Simulation summary

Task: estimate the r2SCAN result for the (11-20) face of hexagonal Pd3Pt (space group P-6m2) (8.2 Å film).
Answer: mean nearest-neighbour distance 2.662 angstrom, film thickness t from the outermost nuclear positions 6.798 angstrom and minimum atomic pair distance r_min 2.593 angstrom

Task: estimate the PBEsol result for a (101)-oriented slab of Cu3YSr2O6 (about 11 Å thick (on the ordered crystal's own axes), with Ag for the outermost Cu).
Answer: mean nearest-neighbour distance 1.997 angstrom, vertical distance between the top and bottom atoms 10.26 angstrom and minimum distance d_min from a substitution site to any atom in the rest of the slab 2.009 angstrom

Task: estimate the PBEsol result for a (110) film of La2AuCu (about 8 Å thick (on the ordered crystal's own axes), with Pt for the outermost Au).
Answer: mean nearest-neighbour distance 2.790 angstrom, vertical distance between the top and bottom atoms 6.655 angstrom and minimum distance d_min from a substitution site to any atom in the rest of the slab 2.638 angstrom

Task: estimate the HSE06 result for the (010) face of monoclinic SnPbSr2O6 (space group P21/c) (11.8 Å film).
Answer: mean nearest-neighbour distance 2.126 angstrom, film thickness t from the outermost nuclear positions 10.92 angstrom and minimum atomic pair distance r_min 1.942 angstrom

Task: estimate the r2SCAN result for the (010) surface of Sc3Ru2Co (space group Cmmm) (13.3 Å film).
Answer: mean nearest-neighbour distance 2.693 angstrom, film thickness t from the outermost nuclear positions 11.10 angstrom and minimum atomic pair distance r_min 2.672 angstrom

Q: What does r2SCAN give for the (110) face of tetragonal Sn3ZnMg4 (space group P4/mmm) (9.1 Å film)?
A: The mean nearest-neighbour distance is 2.960 angstrom, the film thickness t from the outermost nuclear positions is 7.336 angstrom and the minimum atomic pair distance r_min is 2.756 angstrom.

Task: estimate the HSE06 result for the (100) face of tetragonal GaAs (space group P42/mnm) (6.9 Å film).
Answer: mean nearest-neighbour distance 2.409 angstrom, film thickness t from the outermost nuclear positions 4.704 angstrom and minimum atomic pair distance r_min 2.376 angstrom

Q: What does HSE06 give for the (100) face of orthorhombic MgBa2As2 (space group Cmc21) (4.5 Å film)?
A: The mean nearest-neighbour distance is 2.798 angstrom, the film thickness t from the outermost nuclear positions is 6.607 angstrom and the minimum atomic pair distance r_min is 2.573 angstrom.

Task: estimate the r2SCAN+D3(BJ) result for a two-dimensional crystal of monoclinic PtTaS2Se2 (space group Cm) (3 layers).
Answer: mean nearest-neighbour distance 2.438 angstrom, vertical distance between the top and bottom atoms 15.07 angstrom and mean spacing of neighbouring layers 5.931 angstrom

Q: What does PBEsol give for a (100)-oriented slab of AlBiO3 (about 8 Å thick (on the ordered crystal's own axes), with Sc for the outermost Bi)?
A: The mean nearest-neighbour distance is 1.948 angstrom, the vertical distance between the top and bottom atoms is 7.151 angstrom and the minimum distance d_min from a substitution site to any atom in the rest of the slab is 2.040 angstrom.

Task: estimate the PBEsol result for the (11-20) face of trigonal Eu2O2S (space group P-3m1) (7.7 Å film).
Answer: mean nearest-neighbour distance 2.336 angstrom, film thickness t from the outermost nuclear positions 5.922 angstrom and minimum atomic pair distance r_min 2.190 angstrom

Q: What does HSE06 give for the (101) face of tetragonal K2SCl4Br2 (space group I4/m) (5.7 Å film)?
A: The mean nearest-neighbour distance is 2.549 angstrom, the film thickness t from the outermost nuclear positions is 3.087 angstrom and the minimum atomic pair distance r_min is 2.307 angstrom.

Task: estimate the r2SCAN result for the (100) face of monoclinic Cu5Co2 (space group C2/m) (8.2 Å film).
Answer: mean nearest-neighbour distance 2.437 angstrom, film thickness t from the outermost nuclear positions 7.527 angstrom and minimum atomic pair distance r_min 2.359 angstrom

Q: What does r2SCAN give for the (010) face of orthorhombic TlAg2AsS4 (space group I222) (6.8 Å film)?
A: The mean nearest-neighbour distance is 2.402 angstrom, the film thickness t from the outermost nuclear positions is 6.135 angstrom and the minimum atomic pair distance r_min is 2.155 angstrom.

Task: estimate the HSE06 result for the (0001) face of hexagonal RbFr2Sb (space group P63/mmc) (6.0 Å film).
Answer: mean nearest-neighbour distance 3.983 angstrom, film thickness t from the outermost nuclear positions 4.222 angstrom and minimum atomic pair distance r_min 3.745 angstrom

Q: What does r2SCAN give for the (101) surface of Ti2Ru3Al (space group P4/mmm) (8.6 Å film)?
A: The mean nearest-neighbour distance is 2.505 angstrom, the film thickness t from the outermost nuclear positions is 7.454 angstrom and the minimum atomic pair distance r_min is 2.401 angstrom.